## orthorhombic Sr4HfTiO8 (space group Cmmm)
WC results
remark: doubtful: it includes the strain energy of another functional's geometry
energy of mixing from Sr2TiO4 and Sr2HfO4 in the I4/mmm structure: 4.571 meV/atom